Within DFT-HSE06, B-site Be (site 2 of 4) in AsB₃P₂ (Pmm2) (1 out of 12) is found to have a computed largest Eg near the Fermi energy of 1.482 eV and a computed HOMO-LUMO energy gap ΔEHL of 0.000 eV. Within MS1, Hg-site Ga (3-fold site) in Cs₂Hg₃S₈Sn₂ (P1̄) (1 out of 6) is found to have a computed largest Eg near the Fermi energy of 1.817 eV and a computed HOMO-LUMO energy gap ΔEHL of 0.000 eV.